compound; space group; system; functional; remark; result
β-silicon nitride; -; antisite Si on the N sublattice next to H in an interstitial position (Si_N–H_i), N site with 3 Si ligands, mean bond length 1.74 Å, net spin moment 1 μB when the charge is +1 and 0 μB when it is 0; DFT (r2SCAN); "one charge is never the lowest (negative U); this method missed its lab check"; "transition level above valence band (+1/0) 0.82 eV; transition level below conduction band (+1/0) 4.17 eV"
cubic scandia; Ia-3, #206; substitutional N impurity at the O site (N_O), net magnetization 1 μB (q = +2), 0 μB (q = +1); hybrid DFT (HSE06); -; "transition level above valence band (+2/+1) 1.87 eV; transition level below conduction band (+2/+1) 3.83 eV"
Lu_Mo defect in a free-standing 2H-MoS2 monolayer; -; -; dielectric-dependent range-separated hybrid r2SCAN; such values missed their lab check; "transition level above valence band (-1/-2) 2.32 eV; transition level below conduction band (-1/-2) 0.44 eV; transition level relative to the vacuum level (-1/-2) -4.34 eV"
YAl3N4; Cm; Cd on Y's site, an ordered alloy; G0W0 from r2SCAN + r2SCAN relaxation energies; "the host's gap may be too narrow; not converged with the cell's size; not checked against measurements"; transition level above valence band (0/-1) 1.04 eV